First-principles data

Q: What does r²SCAN+U give for Li9Al13Cr6O30 [P-1]?
A: The formation energy is -2.79 eV atom⁻¹.

Q: What does DFT (r2SCAN) give for NaAgCuAuS$_2$ [No. 57]?
A: The formation energy is -0.48 eV atom⁻¹.